## Ni2Al [Cmc21, no. 36]
MACE-MPA-0 (machine-learned potential) results
mean atomic volume: 12 Å^3/atom

## H3OBr [R3m]
SevenNet-0+D3(BJ) (machine-learned potential) results
mean atomic volume: 14 Å^3/atom

## Ti2NbGe2Si4 [C222, no. 21]
rVV10 results
mean atomic volume: 15 Å^3/atom

## Ga2BiAs [R3m, no. 160]
r2SCAN results
mean atomic volume: 27 Å^3/atom

## BeZn3Te4 [P-43m]
PBEsol results
mean atomic volume: 26 Å^3/atom

## Ga3AlNAs3 [Pmm2, no. 25]
GFN1-xTB (tight binding) results
mean atomic volume: 20 Å^3/atom

## SmYO2Br2 [Imma, no. 74]
MACE-MPA-0+D3(BJ) (machine-learned potential) results
mean atomic volume: 21 Å^3/atom

## Ca2YAuO6 [Fm-3m, no. 225]
LDA results
mean atomic volume: 13 Å^3/atom

## BaNiSn3 [I4mm, no. 107], -1% biaxial strain in the (001) plane
SG4 results
mean atomic volume: 24 Å^3/atom

## HgGa4Sb4S [R3m]
PET-OMat-S (machine-learned potential) results
mean atomic volume: 29 Å^3/atom

## AlSi5Mo2Ru4 [I4/mmm]
PET-OMAD-S (machine-learned potential) results
mean atomic volume: 13 Å^3/atom

## InSn [P4/mmm], +1% uniaxial strain along [100]
r2SCAN+SOC results
remark: doubtful: the k-mesh, or the interpolation on it, may be too coarse
mean atomic volume: 27 Å^3/atom